| formula | symmetry | method | remark | result | expt. |
|---|---|---|---|---|---|
| TaIrCuAl | F-43m | HSE06 | - | theoretical least direct gap 1.69 eV; theoretical band gap with spin-orbit coupling 0.73 eV; theoretical least direct gap with spin-orbit coupling 1.51 eV | - |
| CsKSnSeS2 | C2/m | r²SCAN+rVV10 | - | theoretical least direct gap 2.60 eV; theoretical band gap with spin-orbit coupling 2.42 eV | - |
| Ag1 Au1 C4 N4 | P2/c, no. 13 | r2SCAN | - | theoretical least direct gap 3.04 eV; theoretical band gap with spin-orbit coupling 2.84 eV | - |
| Fe1 H2 K1 O6 P2 | P6₃mc, no. 186 | r²SCAN+U | - | theoretical least direct gap 2.60 eV | - |
| Co(NH3)6(SeCN)Cl2 | C2/m | r²SCAN+rVV10 | - | theoretical least direct gap 3.08 eV | - |
| Bi6 O12 W1 | R3̄, no. 148 | GW (G0W0 from r²SCAN) | - | theoretical least direct gap 3.84 eV; quasiparticle weight at valence top 0.76; quasiparticle weight at conduction bottom 0.78; theoretical band gap with spin-orbit coupling 3.08 eV; theoretical least direct gap with spin-orbit coupling 3.49 eV | - |
| Cs1 Na1 O8 Tc2 | R3̄m, no. 166 | HSE06 | - | theoretical least direct gap 5.00 eV; theoretical band gap with spin-orbit coupling 4.95 eV | - |
| O5 Ru1 Sr2 | Pnma, no. 62 | HSE06 | - | theoretical least direct gap 1.54 eV | - |
| B2 Na2 O7 Y2 | P2₁/c, no. 14 | r2SCAN | - | theoretical least direct gap 5.14 eV | - |
| Ag1 Cs1 F6 Sn1 | P312, no. 149 | HSE06 | - | theoretical least direct gap 4.64 eV; theoretical band gap with spin-orbit coupling 4.52 eV; theoretical least direct gap with spin-orbit coupling 4.52 eV | - |
| Al1 Ga1 Hg1 Se4 | I4̄, no. 82 | HSE06 | - | theoretical least direct gap 2.30 eV; theoretical band gap with spin-orbit coupling 2.16 eV; theoretical least direct gap with spin-orbit coupling 2.16 eV | - |
| As6 Ba1 Pt4 | C2/c, no. 15 | r2SCAN | - | theoretical least direct gap 0.45 eV; theoretical band gap with spin-orbit coupling 0.44 eV | - |
| LiErO2 | P21/c | HSE06 | 4f levels left out | theoretical least direct gap 5.80 eV | - |
| Bi2 S4 Yb1 | Pnma, no. 62 | HSE06 | - | theoretical least direct gap 1.18 eV | - |
| C22H18Br2N2O8 | C2/m | HSE06 | - | theoretical least direct gap 3.32 eV; theoretical band gap with spin-orbit coupling 3.31 eV | - |
| Mn1 S4 Ti2 | R3m, no. 160 | HSE06 | - | theoretical least direct gap 1.19 eV | - |
| K3NdDy2Se6 | C2/m | HSE06 | 4f levels left out | theoretical least direct gap 3.17 eV | - |
| Ga2 S4 Sr1 | Cccm, no. 66 | GW (G0W0 from r²SCAN) | - | theoretical least direct gap 4.67 eV; quasiparticle weight at valence top 0.78; quasiparticle weight at conduction bottom 0.81; theoretical band gap with spin-orbit coupling 4.59 eV; theoretical least direct gap with spin-orbit coupling 4.67 eV | Ga2 S4 Sr1 (orthorhombic, Fddd): band gap 4.4 eV |
| Ba1 H2 O1 | P4/nmm, no. 129 | HSE06 | - | theoretical least direct gap 3.94 eV; theoretical band gap with spin-orbit coupling 3.94 eV | - |
| Au2 F8 Ni1 | P2₁/c, no. 14 | HSE06 | - | theoretical least direct gap 3.97 eV; theoretical band gap with spin-orbit coupling 3.79 eV | - |
| Cd1 Cl6 Mn1 | R3̄m, no. 166 | HSE06 | - | theoretical least direct gap 2.21 eV | - |
| Al1 Rb6 Sb3 | P2₁/m, no. 11 | HSE06 | - | theoretical least direct gap 1.05 eV; theoretical band gap with spin-orbit coupling 0.89 eV; theoretical least direct gap with spin-orbit coupling 1.00 eV | - |
| Mg1 Rb1 S3 Sb1 | P2₁/m, no. 11 | HSE06 | - | theoretical least direct gap 2.59 eV; theoretical band gap with spin-orbit coupling 2.33 eV; theoretical least direct gap with spin-orbit coupling 2.53 eV | - |
| Al1 P1 Se4 | P222, no. 16 | HSE06 | - | theoretical least direct gap 2.57 eV; theoretical band gap with spin-orbit coupling 2.52 eV | - |